First-principles data

compound & system & theory & remark & result \\
\hline
tetragonal WSi$_{2}$ & dilute Mg dopant & r2SCAN & it replaces Si & enthalpy of dissolution per solute atom at saturation 0.97 eV; volume change ΔV 4.7 Å³ per solute atom \\
AlB2-type TaB$_{2}$ & dilute Al dopant & r2SCAN & it replaces Ta & enthalpy of dissolution per solute atom at saturation 0.78 eV; volume change ΔV -1.9 Å³ per solute atom; strongest solute–vacancy binding energy among neighboring sites -0.09 eV \\